Simulation summary

[DFT-LDA] CdPbMg2O4 in Pmm2 (remark: doubtful: it includes the strain energy of another functional's geometry): ΔH_f = -1.88 eV per atom
[r2SCAN meta-GGA] ScAl₂Ga₆ in P6/mmm: ΔH_f = -0.06 eV per atom
[revTPSS] Mg₂GeSn₃O₆ in Cm (remark: doubtful: it includes the strain energy of another functional's geometry): ΔH_f = -1.64 eV per atom
[HSE06 hybrid DFT] Mg₃Mn₃Se₂Te₄ in P3m1: ΔH_f = -0.98 eV per atom
[MS2] HfZrSbAs in P3̄m1 (remark: doubtful: it includes the strain energy of another functional's geometry): ΔH_f = -0.96 eV per atom
[optB86b-vdW] Bi₂Ir₂O₇ in Fd3̄m (remark: doubtful: it includes the strain energy of another functional's geometry): ΔH_f = -1.22 eV per atom
[r2SCAN+rVV10] BaSi₄O₉ in C2: ΔH_f = -3.11 eV per atom
[DFT (PBEsol)] Ta₂Mn₄GeSi in P4/mmm: ΔH_f = -0.30 eV per atom